Relaxed structures from a DFT study of these cases:
- the reaction Ga(tfac)2* + F* + Htfac(g) → Ga(tfac)3* + HF(g) (tfac = trifluoroacetylacetonate) at a top Ga atom (originally bonded to 3 F and 2 O) on fluorinated β-Ga2O3(010), with 11.6 F per nm²
- the reaction Ga(tfac)3* → Ga vacancy + Ga(tfac)3(g) (tfac = trifluoroacetylacetonate) at a top Ga atom (originally bonded to 3 F and 2 O) on fluorinated β-Ga2O3(010), with 11.6 F per nm²
- the reaction Ga* + 3 F* → Ga vacancy + GaF3(g) at a top Ga atom (originally bonded to 3 F and 2 O) on fluorinated β-Ga2O3(010), with 11.6 F per nm²
- the reaction Ga* + 3 F* + 3 Htfac(g) → Ga vacancy + Ga(tfac)3(g) + 3 HF(g) (tfac = trifluoroacetylacetonate) at a top Ga atom (originally bonded to 3 F and 2 O) on fluorinated β-Ga2O3(010), with 11.6 F per nm²
- the vacancy left by removing a top Ga atom (originally bonded to 3 F and 2 O) and 3 F on fluorinated β-Ga2O3(010), with 11.6 F per nm²
- a top Ga atom (originally bonded to 3 F and 2 O) carrying 2 tfac (the surface has 2 F fewer; tfac = trifluoroacetylacetonate) on fluorinated β-Ga2O3(010), with 11.6 F per nm²
- a top Ga atom (originally bonded to 3 F and 2 O) carrying 3 tfac (the surface has 3 F fewer; tfac = trifluoroacetylacetonate) on fluorinated β-Ga2O3(010), with 11.6 F per nm²

They can include metastable forms and reference structures, such as a clean host or a free molecule. Learned potentials proposed many of the starting structures, and made any amorphous part.

A slab (C15F38Ga48H12O62), relaxed in r2SCAN+rVV10 with the first 48 atoms held:
175
Lattice="11.595 0 0 -2.9132 11.8541 0 0 0 30" pbc="T T F"
F 0.421 1.846 6.002
F 6.207 1.847 6.006
F 2.45 10.017 6.001
F 8.243 10.016 6
F 1.438 5.93 6.186
F 7.235 5.929 6.186
F 4.337 5.929 6.371
F 10.134 5.93 6.371
Ga 0.072 5.023 7.224
Ga 5.868 5.022 7.224
Ga 2.802 6.839 7.224
Ga 8.6 6.838 7.224
F 1.545 0.019 7.572
F 7.342 0.02 7.572
Ga 1.18 1.976 7.566
Ga 6.975 1.976 7.567
O 1.456 3.825 7.609
F 4.438 3.794 7.647
O 7.253 3.825 7.608
F 10.237 3.793 7.646
O 1.418 8.035 7.608
O 7.216 8.034 7.609
F -1.565 8.067 7.646
F 4.232 8.066 7.645
Ga 1.692 9.885 7.566
Ga 7.489 9.884 7.566
F 1.327 11.842 7.574
F 7.126 11.844 7.573
O 0.003 5.939 8.832
O 2.871 5.923 8.832
O 5.801 5.938 8.832
O 8.669 5.922 8.832
O 2.711 2.022 8.922
O 8.508 2.022 8.923
Ga 2.882 4.02 8.894
Ga 8.68 4.019 8.893
Ga -0.009 7.841 8.893
Ga 5.79 7.84 8.894
O 0.161 9.838 8.921
O 5.959 9.839 8.92
Ga 4.268 1.071 9.055
Ga 10.066 1.071 9.054
O 0.104 1.823 9.086
O 5.9 1.823 9.087
O 2.77 10.037 9.085
O 8.567 10.038 9.085
Ga -1.396 10.79 9.053
Ga 4.402 10.79 9.053
Ga -0.047 4.843 10.309
Ga 5.75 4.854 10.335
Ga 2.906 7.024 10.309
Ga 8.716 7.013 10.313
O 4.14 3.975 10.396
O 9.948 3.96 10.38
O -1.291 7.914 10.362
O 4.526 7.88 10.381
O 1.529 3.847 10.476
O 7.326 3.856 10.456
O 1.332 8.021 10.46
O 7.138 8.003 10.477
O 4.263 0.077 10.601
O 10.066 0.055 10.582
Ga 1.338 1.868 10.582
Ga 7.118 1.857 10.571
Ga 1.534 10.03 10.568
Ga 7.336 10.001 10.563
O -1.392 11.816 10.579
O 4.411 11.796 10.582
O 0.037 5.901 11.83
Ga 2.965 4.075 11.913
Ga 8.741 4.065 11.885
O 5.822 5.828 11.914
O 2.819 6.008 11.858
O 8.631 5.995 11.851
Ga -0.112 7.816 11.87
Ga 5.711 7.755 11.89
O 8.562 2.072 11.986
O 0.071 9.776 11.987
O 5.906 9.767 11.989
Ga 10.139 1.094 12.107
O 0.168 1.944 12.107
O 5.94 1.98 12.064
O 2.77 2.088 12.071
O 2.734 9.829 12.063
O 8.519 9.915 12.086
Ga -1.473 10.813 12.117
Ga 4.313 10.755 12.098
Ga 4.352 1.043 12.235
Ga 0.003 4.873 13.334
Ga 2.853 7.086 13.331
O 10.006 4.072 13.366
Ga 5.804 4.734 13.428
Ga 8.64 6.979 13.387
O -1.336 7.773 13.384
O 4.492 7.811 13.385
O 1.564 3.961 13.458
O 7.455 3.978 13.46
O 4.117 4.117 13.485
O 7.095 7.94 13.531
O 1.274 7.97 13.51
Ga 7.247 9.977 13.545
O 10.11 0.024 13.614
Ga 1.436 1.909 13.614
Ga 7.137 1.864 13.589
Ga 1.458 10.044 13.563
O 4.359 11.796 13.617
O 1.365 11.837 13.65
O -1.474 11.851 13.657
F 5.841 2.371 14.746
Ga 8.87 3.962 14.845
F 0.155 5.914 14.839
Ga -0.183 7.87 14.841
F -0.138 2.084 14.852
O 8.538 2.113 14.888
Ga 2.892 4.086 14.905
F 5.886 5.894 14.875
F 8.602 5.941 14.901
F 2.905 6.021 14.854
Ga 5.632 7.869 14.863
F 2.95 9.681 14.876
O 5.922 9.733 14.906
F 8.758 9.783 14.858
O 0.14 9.71 14.97
Ga -1.261 10.812 15.143
Ga 4.437 10.77 15.148
Ga 9.959 1.04 15.151
O 2.488 2.297 15.179
F 9.679 4.088 16.4
F -0.934 7.623 16.413
F 4.924 7.692 16.465
F 10.017 0.092 16.602
O -1.737 11.702 16.649
H 6.491 4.517 16.687
F 4.239 11.597 16.652
O 4.408 3.156 16.829
O 2.256 4.357 16.785
H 1.082 6.725 16.809
H 2.826 7.121 16.851
Ga 2.641 2.228 17.059
H 7.569 3.174 17.232
O 3.521 0.572 17.389
C 5.478 2.783 17.404
C 6.638 3.714 17.407
C 1.993 6.679 17.403
H 8.967 9.252 17.399
O 0.733 2.278 17.571
C 2.277 5.259 17.724
F 1.98 10.065 17.652
C -2.049 11.241 17.824
H -0.949 9.439 17.859
C 4.669 0.547 17.967
C 5.601 1.545 18.071
C -1.961 9.79 18.079
H 1.845 7.253 18.314
H 6.729 4.165 18.402
C 0.206 1.612 18.505
H 6.538 1.321 18.557
C 2.023 11.03 18.588
C 0.39 0.265 18.788
F 9.589 2.384 18.778
O 2.865 2.573 19.001
C 2.515 4.94 19.061
H -2.215 9.541 19.105
F 3.187 10.946 19.226
C 10.797 2.402 19.362
F -0.42 3.675 19.502
F 1.047 10.75 19.479
C 2.771 3.682 19.587
H 8.685 11.715 19.709
H 2.466 5.756 19.764
F 10.666 1.871 20.587
C 2.951 3.539 21.107
F 4.134 2.971 21.375
F 1.987 2.744 21.595
F 2.895 4.705 21.76

A slab (C15F38Ga48H12O62), relaxed in r2SCAN+rVV10 with the first 48 atoms held:
175
Lattice="11.595 0 0 -2.9132 11.8541 0 0 0 30" pbc="T T F"
F 0.421 1.846 6.002
F 6.207 1.847 6.006
F 2.45 10.017 6.001
F 8.243 10.016 6
F 1.438 5.93 6.186
F 7.235 5.929 6.186
F 4.337 5.929 6.371
F 10.134 5.93 6.371
Ga 0.072 5.023 7.224
Ga 5.868 5.022 7.224
Ga 2.802 6.839 7.224
Ga 8.6 6.838 7.224
F 1.545 0.019 7.572
F 7.342 0.02 7.572
Ga 1.18 1.976 7.566
Ga 6.975 1.976 7.567
O 1.456 3.825 7.609
F 4.438 3.794 7.647
O 7.253 3.825 7.608
F 10.237 3.793 7.646
O 1.418 8.035 7.608
O 7.216 8.034 7.609
F -1.565 8.067 7.646
F 4.232 8.066 7.645
Ga 1.692 9.885 7.566
Ga 7.489 9.884 7.566
F 1.327 11.842 7.574
F 7.126 11.844 7.573
O 0.003 5.939 8.832
O 2.871 5.923 8.832
O 5.801 5.938 8.832
O 8.669 5.922 8.832
O 2.711 2.022 8.922
O 8.508 2.022 8.923
Ga 2.882 4.02 8.894
Ga 8.68 4.019 8.893
Ga -0.009 7.841 8.893
Ga 5.79 7.84 8.894
O 0.161 9.838 8.921
O 5.959 9.839 8.92
Ga 4.268 1.071 9.055
Ga 10.066 1.071 9.054
O 0.104 1.823 9.086
O 5.9 1.823 9.087
O 2.77 10.037 9.085
O 8.567 10.038 9.085
Ga -1.396 10.79 9.053
Ga 4.402 10.79 9.053
Ga 5.74 4.848 10.337
Ga -0.04 4.859 10.338
Ga 2.906 6.997 10.331
Ga 8.717 7.022 10.302
O 4.138 3.956 10.402
O 9.94 3.996 10.387
O -1.282 7.911 10.374
O 4.525 7.858 10.38
Ga 1.35 1.848 10.539
O 1.531 3.853 10.471
O 7.327 3.866 10.46
O 1.347 8.011 10.462
O 7.13 8.008 10.478
Ga 1.517 10.03 10.544
Ga 7.336 10 10.544
O 10.049 0.048 10.58
O 4.265 0.09 10.608
Ga 7.13 1.877 10.571
O -1.4 11.787 10.588
O 4.417 11.821 10.573
Ga 2.953 4.055 11.939
Ga 8.746 4.104 11.898
O 5.793 5.796 11.932
O 0.054 5.905 11.877
O 2.829 5.972 11.88
O 8.61 6.034 11.851
Ga 5.693 7.721 11.886
Ga -0.089 7.817 11.886
O 0.114 9.776 11.949
O 5.863 9.782 11.945
O 0.112 1.977 11.987
O 2.754 2.072 12.025
O 8.571 2.106 11.99
O 2.76 9.912 12.014
Ga 10.115 1.092 12.11
O 5.971 1.968 12.081
O 8.498 9.918 12.11
Ga -1.457 10.764 12.148
Ga 4.326 10.838 12.127
Ga 4.361 1.115 12.182
O 9.977 4.225 13.384
Ga 0.047 4.893 13.421
Ga 2.863 6.977 13.407
Ga 8.655 7.045 13.365
O 4.472 7.794 13.361
O -1.349 7.919 13.408
Ga 7.088 10.019 13.426
Ga 1.287 1.919 13.478
O 1.577 3.889 13.494
O 4.098 3.955 13.509
O 7.415 3.968 13.49
Ga 5.743 4.705 13.457
O 1.32 7.962 13.505
O 7.095 8.001 13.51
Ga 1.642 9.962 13.523
O 1.509 0.027 13.591
O 10.154 0.031 13.624
Ga 7.206 1.894 13.628
O 4.338 0.032 13.657
O 4.434 11.837 13.66
F -0.262 2.297 14.571
F 5.865 2.221 14.8
Ga 8.849 4.018 14.848
F 5.885 5.952 14.813
F 0.067 6.057 14.83
Ga -0.159 8.092 14.836
F 3.116 9.719 14.757
O 0.258 9.918 14.803
O 8.666 2.165 14.875
F 2.931 5.914 14.878
F 8.566 6.041 14.874
Ga 5.584 7.9 14.852
O 5.931 9.739 14.891
Ga -0.007 11.797 14.856
Ga 2.95 3.816 15.058
Ga 10.078 1.027 15.24
O 2.337 1.875 15.186
Ga 4.599 10.964 15.321
F 0.081 0.241 15.956
O 1.499 4.19 16.239
O 4.379 3.944 16.301
F 6.104 11.841 16.315
F 9.35 4.332 16.503
F 4.912 7.707 16.465
F -0.551 7.884 16.534
H 6.696 4.884 16.553
F 3.546 11.532 16.594
H 1.682 9.956 16.668
H 7.042 3.143 16.762
O -0.229 11.77 16.812
Ga 1.307 1.439 16.915
O -0.316 2.443 17.115
H 1.706 6.924 17.057
C 6.551 4.022 17.199
C 5.111 3.674 17.298
C 1.291 4.88 17.29
H 3.152 5.966 17.309
C 2.115 6.076 17.617
C -0.072 10.734 17.628
C 1.245 10.071 17.654
O 2.491 2.483 17.942
C -0.519 3.385 17.963
C 0.23 4.523 18.143
H 7.011 4.197 18.167
H 1.185 9.119 18.173
H 1.923 10.737 18.201
F 9.024 2.278 18.421
O 0.575 0.511 18.5
C 4.69 3.075 18.514
C -1.05 10.369 18.532
H 2.048 6.314 18.677
C 3.455 2.541 18.766
C 9.93 3.103 18.942
C -2.098 11.205 18.909
H -0.032 5.186 18.954
H -0.901 9.454 19.083
H 5.422 3.041 19.307
F 9.311 4.223 19.343
F 7.284 10.933 19.669
F 10.437 2.513 20.043
C 8.554 10.766 20.04
F 3.2 0.632 20.133
C 3.163 1.983 20.164
F 8.727 9.481 20.379
F 1.943 2.345 20.567
F 4.045 2.386 21.083
F -2.816 11.516 21.126

A slab (C15F38Ga48H12O62), relaxed in r2SCAN+rVV10 with the first 48 atoms held:
175
Lattice="11.595 0 0 -2.9132 11.8541 0 0 0 30" pbc="T T F"
F 0.421 1.846 6.002
F 6.207 1.847 6.006
F 2.45 10.017 6.001
F 8.243 10.016 6
F 1.438 5.93 6.186
F 7.235 5.929 6.186
F 4.337 5.929 6.371
F 10.134 5.93 6.371
Ga 0.072 5.023 7.224
Ga 5.868 5.022 7.224
Ga 2.802 6.839 7.224
Ga 8.6 6.838 7.224
F 1.545 0.019 7.572
F 7.342 0.02 7.572
Ga 1.18 1.976 7.566
Ga 6.975 1.976 7.567
O 1.456 3.825 7.609
F 4.438 3.794 7.647
O 7.253 3.825 7.608
F 10.237 3.793 7.646
O 1.418 8.035 7.608
O 7.216 8.034 7.609
F -1.565 8.067 7.646
F 4.232 8.066 7.645
Ga 1.692 9.885 7.566
Ga 7.489 9.884 7.566
F 1.327 11.842 7.574
F 7.126 11.844 7.573
O 0.003 5.939 8.832
O 2.871 5.923 8.832
O 5.801 5.938 8.832
O 8.669 5.922 8.832
O 2.711 2.022 8.922
O 8.508 2.022 8.923
Ga 2.882 4.02 8.894
Ga 8.68 4.019 8.893
Ga -0.009 7.841 8.893
Ga 5.79 7.84 8.894
O 0.161 9.838 8.921
O 5.959 9.839 8.92
Ga 4.268 1.071 9.055
Ga 10.066 1.071 9.054
O 0.104 1.823 9.086
O 5.9 1.823 9.087
O 2.77 10.037 9.085
O 8.567 10.038 9.085
Ga -1.396 10.79 9.053
Ga 4.402 10.79 9.053
Ga 5.74 4.848 10.336
Ga -0.04 4.86 10.339
Ga 2.906 6.996 10.332
Ga 8.717 7.023 10.303
O 4.138 3.956 10.401
O 9.94 3.998 10.387
O -1.281 7.91 10.376
O 4.524 7.858 10.38
Ga 1.35 1.848 10.54
O 1.531 3.853 10.472
O 7.327 3.868 10.459
O 1.347 8.01 10.463
O 7.13 8.008 10.478
Ga 1.517 10.029 10.545
Ga 7.337 9.999 10.543
O 10.049 0.047 10.579
O 4.264 0.089 10.609
Ga 7.13 1.878 10.57
O -1.401 11.787 10.588
O 4.418 11.821 10.572
Ga 2.953 4.054 11.937
Ga 8.745 4.106 11.897
O 5.793 5.798 11.93
O 0.056 5.904 11.88
O 2.829 5.97 11.881
O 8.61 6.037 11.852
Ga 5.692 7.722 11.887
Ga -0.088 7.815 11.889
O 5.863 9.78 11.945
O 0.111 1.978 11.987
O 2.753 2.073 12.026
O 8.57 2.108 11.988
O 0.115 9.774 11.95
O 2.76 9.912 12.016
Ga 10.113 1.093 12.107
O 5.969 1.969 12.077
O 8.499 9.915 12.111
Ga -1.456 10.763 12.147
Ga 4.326 10.838 12.124
Ga 4.359 1.113 12.183
O 9.973 4.229 13.384
Ga 0.045 4.892 13.424
Ga 2.864 6.971 13.412
Ga 8.656 7.044 13.369
O 4.472 7.791 13.364
O -1.344 7.912 13.416
Ga 7.089 10.02 13.425
Ga 1.283 1.915 13.481
O 1.575 3.886 13.499
O 4.098 3.96 13.508
O 7.413 3.969 13.487
Ga 5.743 4.709 13.454
O 1.325 7.961 13.51
O 7.095 8 13.514
Ga 1.644 9.963 13.526
O 1.512 0.026 13.588
O 10.152 0.033 13.618
Ga 7.203 1.897 13.623
O 4.336 0.032 13.659
O 4.435 11.841 13.652
F -0.267 2.311 14.569
F 5.851 2.232 14.784
Ga 8.845 4.017 14.849
F 5.876 5.946 14.821
F 0.073 6.048 14.839
Ga -0.15 8.087 14.843
F 3.119 9.731 14.767
O 0.26 9.916 14.802
O 8.66 2.164 14.873
F 2.92 5.904 14.882
F 8.561 6.039 14.877
Ga 5.586 7.9 14.854
O 5.929 9.742 14.886
Ga -0.01 11.792 14.86
Ga 2.943 3.811 15.05
Ga 10.078 1.03 15.234
O 2.336 1.871 15.194
Ga 4.603 10.973 15.315
F 0.089 0.254 15.922
O 4.325 3.904 16.338
O 1.518 4.156 16.272
F 6.116 11.838 16.313
F 9.349 4.326 16.504
H 6.668 4.693 16.455
F 4.907 7.721 16.465
F -0.514 7.89 16.548
H 1.637 9.907 16.641
F 3.556 11.613 16.559
H 7.136 2.994 16.824
O -0.239 11.77 16.809
Ga 1.301 1.441 16.92
O -0.317 2.443 17.124
C 6.546 3.86 17.141
H 1.694 6.913 17.111
C 5.125 3.427 17.195
C 1.308 4.862 17.313
H 3.161 5.959 17.288
C 2.135 6.056 17.633
C 1.314 10.138 17.651
C -0.005 10.794 17.682
C -0.518 3.386 17.974
H 2.049 10.851 18.038
O 2.419 2.396 18.121
H 6.92 4.144 18.125
C 0.235 4.518 18.158
C 4.788 2.581 18.281
H 1.314 9.246 18.271
O 0.478 0.424 18.43
F 9.038 2.257 18.44
C 3.538 2.213 18.704
H 2.103 6.271 18.7
C -0.917 10.468 18.662
H 5.611 2.329 18.937
C -2.072 11.2 18.944
C 9.928 3.107 18.95
H -0.026 5.184 18.967
F 9.289 4.223 19.326
H -0.685 9.622 19.289
F 7.376 10.41 19.477
C 8.559 10.694 20.032
C 3.482 1.603 20.123
F 10.439 2.544 20.064
F 4.187 0.454 20.179
F 2.233 1.339 20.502
F 9.01 9.589 20.641
F 4.017 2.44 21.025
F 8.375 11.635 20.96

A slab (C15F38Ga48H12O62), relaxed in r2SCAN+rVV10 with the first 48 atoms held:
175
Lattice="11.595 0 0 -2.9132 11.8541 0 0 0 30" pbc="T T F"
F 0.421 1.846 6.002
F 6.207 1.847 6.006
F 2.45 10.017 6.001
F 8.243 10.016 6
F 1.438 5.93 6.186
F 7.235 5.929 6.186
F 4.337 5.929 6.371
F 10.134 5.93 6.371
Ga 0.072 5.023 7.224
Ga 5.868 5.022 7.224
Ga 2.802 6.839 7.224
Ga 8.6 6.838 7.224
F 1.545 0.019 7.572
F 7.342 0.02 7.572
Ga 1.18 1.976 7.566
Ga 6.975 1.976 7.567
O 1.456 3.825 7.609
F 4.438 3.794 7.647
O 7.253 3.825 7.608
F 10.237 3.793 7.646
O 1.418 8.035 7.608
O 7.216 8.034 7.609
F -1.565 8.067 7.646
F 4.232 8.066 7.645
Ga 1.692 9.885 7.566
Ga 7.489 9.884 7.566
F 1.327 11.842 7.574
F 7.126 11.844 7.573
O 0.003 5.939 8.832
O 2.871 5.923 8.832
O 5.801 5.938 8.832
O 8.669 5.922 8.832
O 2.711 2.022 8.922
O 8.508 2.022 8.923
Ga 2.882 4.02 8.894
Ga 8.68 4.019 8.893
Ga -0.009 7.841 8.893
Ga 5.79 7.84 8.894
O 0.161 9.838 8.921
O 5.959 9.839 8.92
Ga 4.268 1.071 9.055
Ga 10.066 1.071 9.054
O 0.104 1.823 9.086
O 5.9 1.823 9.087
O 2.77 10.037 9.085
O 8.567 10.038 9.085
Ga -1.396 10.79 9.053
Ga 4.402 10.79 9.053
Ga -0.051 4.848 10.316
Ga 5.75 4.852 10.334
Ga 2.905 7.028 10.305
Ga 8.714 7.008 10.317
O 4.139 3.976 10.396
O 9.945 3.962 10.384
O -1.292 7.907 10.367
O 4.525 7.884 10.379
O 1.528 3.851 10.477
O 7.326 3.856 10.458
O 1.329 8.02 10.462
O 7.138 8.003 10.473
O 4.26 0.075 10.6
O 10.067 0.056 10.581
Ga 1.336 1.871 10.583
Ga 7.12 1.856 10.568
Ga 1.532 10.029 10.566
Ga 7.335 10.002 10.558
O -1.391 11.819 10.579
O 4.412 11.795 10.581
O 0.031 5.896 11.846
Ga 2.962 4.081 11.908
Ga 8.735 4.061 11.895
O 5.817 5.833 11.908
O 2.814 6.013 11.854
O 8.627 5.992 11.856
Ga -0.118 7.811 11.878
Ga 5.715 7.758 11.885
O 8.56 2.07 11.987
O 0.065 9.771 11.987
O 5.909 9.769 11.983
Ga 10.143 1.098 12.104
O 0.173 1.945 12.111
O 5.941 1.975 12.053
O 2.773 2.094 12.073
O 2.731 9.828 12.061
O 8.524 9.915 12.078
Ga -1.471 10.817 12.117
Ga 4.313 10.75 12.093
Ga 4.355 1.046 12.234
Ga 2.848 7.099 13.32
O 9.977 4.069 13.378
Ga 5.798 4.757 13.43
Ga -0.026 4.865 13.355
Ga 8.639 6.968 13.398
O -1.336 7.763 13.406
O 4.486 7.829 13.374
O 1.547 3.961 13.464
O 7.43 3.968 13.474
O 4.112 4.135 13.484
O 7.095 7.932 13.516
O 1.27 7.982 13.513
Ga 7.256 9.977 13.532
O 10.116 0.027 13.609
Ga 1.455 1.905 13.619
Ga 7.133 1.863 13.584
Ga 1.452 10.044 13.557
O 1.35 11.833 13.642
O 4.365 11.785 13.616
O -1.473 11.85 13.66
F 5.8 2.254 14.728
F 0.157 5.923 14.85
F 2.874 6.042 14.847
F 8.763 9.765 14.839
F -0.104 2.062 14.867
O 8.522 2.108 14.894
Ga 8.838 3.961 14.887
Ga 2.87 4.107 14.883
F 5.858 5.923 14.871
F 8.594 5.94 14.921
Ga -0.175 7.873 14.856
Ga 5.627 7.87 14.854
F 2.939 9.692 14.883
O 5.948 9.725 14.897
O 0.138 9.72 14.983
Ga 9.963 1.061 15.135
Ga -1.273 10.811 15.148
Ga 4.458 10.754 15.132
O 2.539 2.305 15.17
F 9.89 4.051 16.295
F 4.873 7.746 16.444
F 7.024 4.121 16.479
F -0.826 7.659 16.482
F 9.964 0.096 16.58
O -1.796 11.689 16.649
F 4.29 11.424 16.714
O 2.445 4.319 16.801
O 4.589 3.047 16.906
H 1.106 6.608 16.908
H 2.829 7.082 16.872
Ga 2.786 2.211 17.043
O 3.53 0.484 17.306
H 8.153 9.564 17.333
C 5.577 2.51 17.493
C 2.044 6.604 17.462
H 1.786 10.062 17.475
O 0.905 2.307 17.608
C 6.787 3.437 17.643
H -1.738 9.191 17.57
C 2.407 5.2 17.765
C -2.285 11.251 17.767
C 4.662 0.278 17.875
C 9.033 9.808 17.938
F 7.902 2.804 17.975
C 5.648 1.256 18.061
C 1.967 10.728 18.324
H 1.907 7.166 18.382
H 6.572 0.956 18.527
C 0.316 1.683 18.532
F 6.53 4.368 18.57
H 2.968 10.565 18.709
C 0.279 0.313 18.753
O 3.061 2.5 19.009
F -0.745 3.757 19.005
H 8.82 9.561 18.975
C 2.659 4.859 19.09
H 1.22 10.49 19.087
C -0.444 2.58 19.529
C 2.983 3.603 19.599
H 8.455 11.799 19.633
H 2.595 5.662 19.807
F 10.026 2.003 19.972
F 0.346 2.795 20.611
C 3.357 3.526 21.091
F 4.682 3.739 21.213
F 3.085 2.327 21.6
F 2.726 4.449 21.828

A slab (C15F38Ga48H12O62), relaxed in r2SCAN+rVV10 with the first 48 atoms held:
175
Lattice="11.595 0 0 -2.9132 11.8541 0 0 0 30" pbc="T T F"
F 0.421 1.846 6.002
F 6.207 1.847 6.006
F 2.45 10.017 6.001
F 8.243 10.016 6
F 1.438 5.93 6.186
F 7.235 5.929 6.186
F 4.337 5.929 6.371
F 10.134 5.93 6.371
Ga 0.072 5.023 7.224
Ga 5.868 5.022 7.224
Ga 2.802 6.839 7.224
Ga 8.6 6.838 7.224
F 1.545 0.019 7.572
F 7.342 0.02 7.572
Ga 1.18 1.976 7.566
Ga 6.975 1.976 7.567
O 1.456 3.825 7.609
F 4.438 3.794 7.647
O 7.253 3.825 7.608
F 10.237 3.793 7.646
O 1.418 8.035 7.608
O 7.216 8.034 7.609
F -1.565 8.067 7.646
F 4.232 8.066 7.645
Ga 1.692 9.885 7.566
Ga 7.489 9.884 7.566
F 1.327 11.842 7.574
F 7.126 11.844 7.573
O 0.003 5.939 8.832
O 2.871 5.923 8.832
O 5.801 5.938 8.832
O 8.669 5.922 8.832
O 2.711 2.022 8.922
O 8.508 2.022 8.923
Ga 2.882 4.02 8.894
Ga 8.68 4.019 8.893
Ga -0.009 7.841 8.893
Ga 5.79 7.84 8.894
O 0.161 9.838 8.921
O 5.959 9.839 8.92
Ga 4.268 1.071 9.055
Ga 10.066 1.071 9.054
O 0.104 1.823 9.086
O 5.9 1.823 9.087
O 2.77 10.037 9.085
O 8.567 10.038 9.085
Ga -1.396 10.79 9.053
Ga 4.402 10.79 9.053
Ga -0.042 4.844 10.316
Ga 5.747 4.843 10.322
Ga 2.911 7.019 10.312
Ga 8.713 7.014 10.315
O 4.144 3.957 10.392
O 9.946 3.959 10.383
O -1.279 7.894 10.379
O 4.519 7.893 10.374
O 1.535 3.848 10.465
O 7.319 3.839 10.476
O 1.341 8.022 10.472
O 7.134 8.006 10.453
Ga 7.329 10.003 10.541
O 4.263 0.069 10.595
O 10.055 0.056 10.567
Ga 7.134 1.843 10.573
Ga 1.347 1.858 10.557
Ga 1.535 10.012 10.567
O -1.39 11.802 10.594
O 4.403 11.784 10.612
O 8.614 5.986 11.85
Ga 2.959 4.082 11.92
Ga 8.751 4.068 11.895
O 5.833 5.845 11.872
O 0.042 5.871 11.85
O 2.816 6.003 11.853
Ga -0.102 7.793 11.896
Ga 5.714 7.767 11.876
O 2.782 2.071 12.002
O 8.569 2.078 11.981
O 0.088 9.791 11.985
O 5.888 9.785 11.974
O 8.529 9.89 12.025
Ga 4.352 1.074 12.148
Ga 10.153 1.099 12.081
O 5.982 1.902 12.121
O 0.167 1.97 12.071
O 2.7 9.941 12.094
Ga -1.479 10.803 12.163
Ga 4.32 10.789 12.191
O 4.14 4.129 13.437
O 9.944 4.141 13.406
Ga 0.01 4.826 13.362
Ga 5.786 4.821 13.404
Ga 2.853 7.035 13.359
Ga 8.662 7.014 13.367
O -1.296 7.754 13.421
O 4.477 7.796 13.361
O 7.076 7.913 13.429
O 10.132 0.007 13.55
O 1.591 3.93 13.472
O 7.348 3.891 13.544
O 1.29 7.959 13.497
Ga 7.251 9.952 13.476
Ga 7.236 1.846 13.609
Ga 1.445 1.9 13.554
Ga 1.427 9.982 13.566
O 4.284 0.028 13.673
O -1.47 11.844 13.695
O 4.378 11.783 13.771
F 8.734 9.651 14.666
O 8.69 2.129 14.804
F -0.09 2.26 14.778
F 0.042 5.897 14.83
Ga 5.623 7.862 14.829
O 0.01 9.772 14.839
F 2.928 9.774 14.822
F 5.704 2.002 14.864
O 2.813 2.174 14.882
Ga 8.797 3.996 14.891
F 2.864 6.045 14.894
F 5.964 5.953 14.857
F 8.613 6.002 14.885
Ga -0.112 7.89 14.883
O 5.975 9.676 14.861
Ga 2.98 4.042 14.981
Ga 10.126 0.996 15.113
Ga 4.109 0.961 15.257
Ga -1.496 10.819 15.324
Ga 4.656 10.818 15.374
F 11.517 0.085 16.008
F 8.986 0.069 16.234
O 4.444 4.139 16.217
O 1.686 4.274 16.414
F 4.901 7.71 16.442
O 2.552 0.129 16.459
O 5.205 0.143 16.579
F 8.941 4.162 16.623
F 0.022 7.632 16.614
O -1.84 9.738 16.948
H 0.671 9.893 17.021
C 2.572 10.883 17.105
C 4.436 4.778 17.328
C 3.981 10.626 17.297
C 1.992 4.902 17.479
H 6.26 5.807 17.462
H 2.673 2.472 17.574
H 2.028 8.895 17.579
H 4.216 9.6 17.582
C 1.594 9.894 17.583
C 2.314 0.411 17.713
H 6.387 4.096 17.834
F -0.354 5.115 17.811
C 3.255 5.231 17.941
C 5.76 4.978 17.972
C -1.81 10.182 18.115
H 4.027 1.563 18.246
C 2.935 1.651 18.242
F 6.53 10.084 18.167
C 4.663 11.627 18.175
C 0.81 5.166 18.423
O 7.175 0.86 18.484
C -1.339 11.433 18.534
H 1.382 10.145 18.632
F 8.634 8.188 18.709
C 5.967 11.099 18.84
H 3.333 5.767 18.875
F 9.782 0.211 18.979
H 5.673 5.228 19.027
F 0.934 6.343 19.054
H 2.594 1.879 19.248
C -2.235 9.179 19.202
F 0.819 4.202 19.383
H -1.473 11.716 19.567
F -1.125 8.658 19.759
F 5.646 10.641 20.066
F 8.663 9.783 20.179
